Task: estimate the HSE06 (partly with r²SCAN force constants) + T-matrix and Boltzmann transport result for indium at a substitutional site (In(C)) in C [Fd-3m] (charge +1, 2 unpaired electrons, no free-carrier scattering, 1e20 defects/cm³) (remark: the same calculation in r2SCAN missed its lab check on dopants that give free carriers; leaves out scattering by the defect's spin or reorientation; rough, as its spin state depends on the k-points).
Answer: phonon thermal conductivity degradation (T = 300 K) 85 % and excess thermal resistivity at 300 K 2.2 m K/kW

Q: What does PBEsol (partly with r²SCAN force constants) + T-matrix and Boltzmann transport give for germanium incorporated on the arsenic sublattice (Ge(As)) in zincblende AlAs (charge -1, no free-carrier scattering, 1e20 defects/cm³) (remark: the same calculation in r2SCAN missed its lab check on dopants that give free carriers; the defect's scattering is probably a little low; the change in the bonds probably reaches beyond the atoms calculated)?
A: The phonon thermal conductivity degradation (T = 300 K) is 15 % and the excess thermal resistivity at 300 K is 2.4 m K/kW.

Task: estimate the rev-vdW-DF2 result for *N2H4 → *NH2NH + *H on CH2CHCH2*-precovered Rh(111), 2.0 CH2CHCH2* nm⁻² (1.01 nm² of surface per periodic cell) (remark: this method missed its lab check on clean surfaces' barriers; any barrier to entering the layer is left out).
Answer: transition-state energy referenced to the vapour-phase reactant -0.49 eV

Q: What does r²SCAN+rVV10//rev-vdW-DF2 give for H2(ads) → 2 H(ads) on Mo(110) with 10.7 preadsorbed O atoms per nm² (1.12 nm² cell) (remark: the same calculation in rev-vdW-DF2 missed its lab check on clean surfaces' barriers; the layer has a lower arrangement that the search missed)?
A: The Ea from the adsorbed reactant is 0.14 eV, the transition-state energy referenced to the vapour-phase reactant is -0.22 eV and the transition-state destabilization relative to the clean surface, both energies referenced to the gas (positive = less stable) is 0.23 eV.

Q: What does r²SCAN on r²SCAN+rVV10 geometries give for a surface Ir atom (bonded to 9 Ir, and to C of the adsorbate; 1.2 Å below the adsorbate-free surface's top heavy atom) beside intact adsorbed aniline on Ir(111) surface with a 1/4 ML (2×2) oxygen overlayer in fcc hollow sites (coverage 0.98 per nm²) (remark: a bond of the surface opens)?
A: The Ir Bader charge (ground state) is 0.05 e and the q_Bader(Ir) with the core hole (hole charge included) is -0.12 e.

Task: estimate the optB88-vdW//rev-vdW-DF2 result for Co(0001) with adsorbed H2 (remark: the same calculation in rev-vdW-DF2 missed its lab check).
Answer: adsorption energy (negative values indicate binding) -0.22 eV

Task: estimate the ωB97X-D3(BJ) result for gaseous SnCl2(thf)⁻ (doublet, in loosely held pieces, anion of: dichloro(tetrahydrofuran)tin).
Answer: ZPE 3.277 eV

Q: What does HSE06 (partly with r²SCAN force constants) + T-matrix and Boltzmann transport give for copper incorporated on the germanium sublattice (Cu(Ge)) in zincblende Ge0.5Si0.5 (ordered model, charge -1, no free-carrier scattering, 1e20 defects/cm³) (remark: the same calculation in r2SCAN missed its lab check on dopants that give free carriers; rough, as its electronic state depends on the k-points; the real, disordered material conducts heat much less well; the force constants are rough)?
A: The lattice thermal conductivity κL at 300 K in the mass-only approximation for defect scattering is 129 W/m-K and the lattice thermal conductivity at 300 K with defect scattering from force-constant changes only is 29.7 W/m-K.

Q: What does LAK on r²SCAN geometries give for an O atom (bonded to 2 In and 1 Ga; 3.17 Å from the defect) at interstitial H (charge -1; as H on metal; nearest metals In at 1.8 Å, In at 1.9 Å, Ga at 2.8 Å, In at 3.4 Å and Ga at 3.5 Å) in amorphous phase of In-Ga-Zn-O with 2:1:1 cation stoichiometry (remark: such values missed their lab check; a learned potential made the glass; usually not the lowest form at this charge)?
A: The electric quadrupole coupling constant C_Q of the O-17 nucleus is -3.53 MHz.

Q: What does r²SCAN-D4//ωB97X-D3(BJ) give for gaseous HfCl2(NEtMe) (name: dichloro(ethylmethylamido)hafnium) (remark: not checked against measurements)?
A: The vertical IE is 7.01 eV, the adiabatic ionisation potential (AIP) for forming the rearranged cation is 6.42 eV, the VEA is 0.60 eV, the adiabatic electron affinity (AEA) is 0.63 eV and the vertical detachment energy of the anion is 0.83 eV.

Q: What does r2SCAN give for a threefold-coordinated C atom with one dangling bond and three Si neighbours, near the interface between SiO2 and the polar (0001) and (000-1) faces of 4H-SiC (model no. 4) (0.9 Å into the 4H-SiC from interface 2, the C face, (000-1), of 4H-SiC against SiO2, Fermi level at the VBM of 4H-SiC, against H2 molecules) (remark: one site in one model; not checked against measurements)?
A: The formation energy in charge state 0, referenced to the H-passivated site is 2.08 eV and the formation energy in charge state -1, referenced to the H-passivated site is 3.23 eV.

Task: estimate the r²SCAN ΔSCF on r²SCAN+rVV10 geometries result for a surface Si atom (bonded to 3 Si, and to Cl of the adsorbate; 0.4 Å below the adsorbate-free surface's top heavy atom; one of 4 alike) beside reacted GeCl4 (split into Cl2Ge (on Si) and 2 × Cl (on Si)) on clean Si(100)-p(2×2) with buckled dimers (coverage 0.85 per nm²) (remark: its lab check passed, but had no case like this; other products may be lower).
Answer: Si 2p3/2 BE (vs. E_vac of the adsorbate-free surface, one-point calibration to experiment) 105.02 eV, Si 2p3/2 core-level shift with respect to the substrate line 0.77 eV, initial-state contribution to the substrate-referenced silicon 2p3/2 binding-energy shift 0.76 eV and final-state contribution to the Si 2p3/2 core-level shift relative to the substrate peak 0.01 eV